{"formula": "CrAgTe2", "sg": "R-3m", "case": "(10-10)-oriented surface, 5.7 Å thick layer", "xc": "MS1", "net magnetization [μB/atom]": 0.85}
{"formula": "MoRu2Co", "sg": "P-6m2", "case": "(11-20) surface, 6.7 Å film", "xc": "r2SCAN meta-GGA", "density of states N(E) averaged over approximately EF ± 0.2 eV [states/eV per atom]": 0.825, "spin polarization P close to the Fermi level [%]": -12.11, "highest spin moment of any atom [μ_B]": 2.140}
{"formula": "Mg2LaZn3", "sg": "P6/mmm", "case": "Cd substituting for Mg, 1 in 12", "xc": "r2SCAN meta-GGA", "lattice parameter a [angstrom]": 5.624, "cell length c [angstrom]": 4.453, "doped-site bond distance d_avg, averaged over the 6 nearest neighbours [angstrom]": 2.774, "volume change per atom [%]": -0.010}
{"formula": "GaCu2La2", "sg": "P4/mbm", "case": "(1 0 1)-oriented surface, 7.0 Å thick layer", "xc": "DFT (PBEsol)", "γ_surf [J m-2]": 1.10}
{"formula": "ZrTeS4", "sg": "Pmn2_1", "xc": "B3PW91", "theoretical widest DOS gap near the Fermi level EF [eV]": 2.142, "theoretical E_gap (HOMO-LUMO) [eV]": 2.142}
{"formula": "Cu3NiCo3", "sg": "I4mm", "case": "(1 0 0)-oriented surface, 6.2 Å thick layer", "xc": "r2SCAN meta-GGA", "net magnetization [μB/atom]": 0.93}
{"formula": "CaGe2P2", "sg": "R-3m", "xc": "r²SCAN+rVV10", "density of states N(E) averaged over approximately EF ± 0.4 eV [states/eV per atom]": 0.100}
{"formula": "Sc5Si2Bi", "sg": "Fmmm", "case": "neutral Sc-on-Bi antisite defect (Sc_{Bi}), 32 atoms per supercell, pure elements as reference", "xc": "DFT (PBEsol)", "ΔEf [eV]": 3.18}